Compound	Case	Theory	Remark	Result
amorphous Al2O3 with 7.2 OH per nm²	reaction C4H12NOSi* + H2O → C4H13NOSi + OH* at a full inhibitor layer of bis(dimethylamino)dimethylsilane (bound by SiMe2(NMe2)2 + H* → SiC4H12N* + C2H7N; 1.8 per nm²), 1.11 nm² cell, gas at 10 Pa	transition-state theory on r2SCAN+rVV10	this method missed its lab check on layers' densities and losses; one patch of a glass that a learned potential made; the slab has a lower form	log10 of the net rate per site in s⁻¹ at 150 °C, for this reaction in the absence of competing ones -4.0; log10 of the net rate per site in s⁻¹ at 250 °C, for this reaction in the absence of competing ones -2.5; log10 of the net rate per site in s⁻¹ at 350 °C, for this reaction in the absence of competing ones -2.0; log10 of the net rate per site in s⁻¹ at 450 °C, for this reaction in the absence of competing ones -1.6
clean tungsten (110) surface	reaction Mo(NtBu)2(NMe2)2 → Mo(NtBu)(NMe2)2* + NtBu* (Mo(NtBu)2(NMe2)2 = bis(tert-butylimido)bis(dimethylamido)molybdenum) at a full inhibitor layer of bis(dimethylamino)dimethylsilane (bound by SiMe2(NMe2)2 → SiC4H12N* + C2H6N*; 1.3 per nm²), 1.48 nm² supercell, gas pressure 10 Pa	transition-state theory on optB88-vdW//r2SCAN+rVV10	not checked against measurements; from a constrained structure, not a true saddle; the final products' energy is unknown; the inhibitors move aside, over an unknown barrier; with estimated vibrations	log10 of the net rate per site in s⁻¹ at 150 °C, for this reaction in the absence of competing ones -60.2; log10 of the net rate per site in s⁻¹ at 250 °C, for this reaction in the absence of competing ones -50.0; log10 of the net rate per site in s⁻¹ at 350 °C, for this reaction in the absence of competing ones -43.0
methylated amorphous SiO<sub>2</sub> as a model for SiOCH, with 2.8 Si–CH<sub>3</sub> nm⁻² and 1.4 OH nm⁻²	reaction Ru(tmm)(CO)3 → Ru(tmm)(CO)2* + CO (Ru(tmm)(CO)3 = tricarbonyl(trimethylenemethane)ruthenium) at a full inhibitor layer of benzoic acid (bound by PhCOOH + OH* → C7H5O2* + H2O; 0.7 per nm²), 1.45 nm² supercell, gas pressure 10 Pa	transition-state theory on r2SCAN+rVV10	not checked against measurements; one patch of a glass that a learned potential made; the slab may have a lower form; with estimated vibrations	log10 of the net rate per site in s⁻¹ at 150 °C, for this reaction in the absence of competing ones -14.5; log10 of the net rate per site in s⁻¹ at 250 °C, for this reaction in the absence of competing ones -11.8; log10 of the net rate per site in s⁻¹ at 350 °C, for this reaction in the absence of competing ones -10.0
a-TiO<sub>2</sub> slab with 4.1 surface OH per nm²	reaction [C2H5O]* + MoCl5 → Cl* + [C2H5O]MoCl4 at a full inhibitor layer of ethanol (bound by EtOH + OH* → C2H5O* + H2O; 4.1 per nm²), 1.46 nm² supercell, gas pressure 10 Pa	transition-state theory on HSE06-D3(BJ)//r2SCAN+rVV10	not checked against measurements; from a constrained structure, not a true saddle; in the adsorbed product the ligand only bridges to the surface; one patch of a glass that a learned potential made; the constraint may raise the top; the products lie above the transition state; the separated products may be too high; with estimated vibrations	log10 of the net rate per site in s⁻¹ at 250 °C, for this reaction in the absence of competing ones 4.1
AlN(0001) with 3/4 ML NH<sub>2</sub> and 1/4 ML NH<sub>3</sub> on the top-layer Al atoms	reaction N-H* + SiMe3(NMe2) → N-SiMe3* + HNMe2 (SiMe3(NMe2) = (dimethylamino)trimethylsilane), 1.00 nm² supercell, gas pressure 10 Pa	transition-state theory on optB88-vdW//r2SCAN+rVV10	r2SCAN+rVV10 missed its lab check on sticking probabilities; a lower path may exist; the polar slab has an unscreened field	log10 of the net rate per site in s⁻¹ at 150 °C, for this reaction in the absence of competing ones -27.3; log10 of the net rate per site in s⁻¹ at 250 °C, for this reaction in the absence of competing ones -22.7; log10 of the net rate per site in s⁻¹ at 350 °C, for this reaction in the absence of competing ones -19.6; log10 of the net rate per site in s⁻¹ at 450 °C, for this reaction in the absence of competing ones -17.3
a-HfO<sub>2</sub> slab with 6.7 surface OH per nm²	reaction O-H* + HfCl4 → O-HfCl3* + HCl at a full inhibitor layer of hexanethiol (bound by HexSH + OH* → C6H13S* + H2O; 4.2 per nm²), less one molecule per cell,, 1.19 nm² supercell, gas pressure 10 Pa	transition-state theory on ωB97M-V//r2SCAN+rVV10	not checked against measurements; a higher saddle may lie on the way; an unconfirmed saddle; one patch of a glass that a learned potential made; the separated products may be too high; with estimated vibrations	log10 of the net rate per site in s⁻¹ at 150 °C, for this reaction in the absence of competing ones 1.6; log10 of the net rate per site in s⁻¹ at 250 °C, for this reaction in the absence of competing ones 3.6; log10 of the net rate per site in s⁻¹ at 350 °C, for this reaction in the absence of competing ones 4.0
clean ruthenium (0001) surface	reaction TiCl4 → TiCl3* + Cl* at a full inhibitor layer of aniline (bound by aniline → C6H6N* + ½ H2; 1.9 per nm²), 1.57 nm² supercell, gas pressure 10 Pa	transition-state theory on r2SCAN+rVV10	not checked against measurements; the product can fall back, so it assumes a further step that takes 1 s; with estimated vibrations	log10 of the net rate per site in s⁻¹ at 150 °C, for this reaction in the absence of competing ones 1.8; log10 of the net rate per site in s⁻¹ at 250 °C, for this reaction in the absence of competing ones 1.6; log10 of the net rate per site in s⁻¹ at 350 °C, for this reaction in the absence of competing ones 1.5
molybdenum (110) surface with an ordered (2×1) oxygen adlayer in three-fold hollows at half-monolayer coverage	reaction RuO4 → RuO3* + O*, 1.12 nm² supercell, gas pressure 10 Pa	transition-state theory on optB88-vdW//r2SCAN+rVV10	r2SCAN+rVV10 missed its lab check on sticking probabilities; a higher saddle may lie on the way; includes a rearrangement of the surface; other bonds change too; the adsorbed molecule has a nearly broken bond; the product can fall back, so it assumes a further step that takes 1 s	log10 of the net rate per site in s⁻¹ at 150 °C, for this reaction in the absence of competing ones -3.2; log10 of the net rate per site in s⁻¹ at 250 °C, for this reaction in the absence of competing ones -2.5; log10 of the net rate per site in s⁻¹ at 350 °C, for this reaction in the absence of competing ones -2.1; log10 of the net rate per site in s⁻¹ at 450 °C, for this reaction in the absence of competing ones -1.7
amorphous Si3N4 with 4.3 NH2 and 4.3 NH per nm²	reaction [C5HF6O2]* + MoCl5 → Cl* + [C5HF6O2]MoCl4 at a full inhibitor layer of hexafluoroacetylacetone (enol) (bound by Hhfac + NH2* → C5HO2F6* + NH3; 1.7 per nm²), less one molecule per cell,, 1.16 nm² cell, gas at 10 Pa	transition-state theory on HSE06-D3(BJ)//r2SCAN+rVV10	not checked against measurements; a higher saddle may lie on the way; its edge-sharing tetrahedra may be unusually reactive; its electronic state is in doubt; one patch of a glass that a learned potential made; other bonds change too; the slab has a lower form; with estimated vibrations	log10 of the net rate per site in s⁻¹ at 250 °C, for this reaction in the absence of competing ones -9.3; log10 of the net rate per site in s⁻¹ at 400 °C, for this reaction in the absence of competing ones -7.1; log10 of the net rate per site in s⁻¹ at 550 °C, for this reaction in the absence of competing ones -6.0
clean (100)-oriented TiN surface	reaction RuCp2 → C10H9Ru* + H* (by C-H scission, with the H going to the surface's N; RuCp2 = bis(cyclopentadienyl)ruthenium) at a full inhibitor layer of ethanol (bound by EtOH → C2H5O* + ½ H2; 6.7 per nm²), 1.78 nm² supercell, gas pressure 10 Pa	transition-state theory on rev-vdW-DF2//r2SCAN+rVV10	not checked against measurements; from a constrained structure, not a true saddle; the final products' energy is unknown; with estimated vibrations	log10 of the net rate per site in s⁻¹ at 150 °C, for this reaction in the absence of competing ones -46.5; log10 of the net rate per site in s⁻¹ at 250 °C, for this reaction in the absence of competing ones -37.6; log10 of the net rate per site in s⁻¹ at 350 °C, for this reaction in the absence of competing ones -31.5
bare Cu(111)	reaction Hf(NMe2)4 → C8H23HfN4* + H* (by C-H scission; Hf(NMe2)4 = tetrakis(dimethylamido)hafnium) at a full inhibitor layer of 1-octanethiol (bound by OctSH → C8H17S* + ½ H2; 6.1 per nm²), less one molecule per cell,, 1.48 nm² cell, gas at 10 Pa	transition-state theory on r2SCAN+rVV10	not checked against measurements; from a constrained structure, not a true saddle; the final products' energy is unknown; with estimated vibrations	log10 of the net rate per site in s⁻¹ at 150 °C, for this reaction in the absence of competing ones -52.1; log10 of the net rate per site in s⁻¹ at 250 °C, for this reaction in the absence of competing ones -43.2; log10 of the net rate per site in s⁻¹ at 350 °C, for this reaction in the absence of competing ones -37.1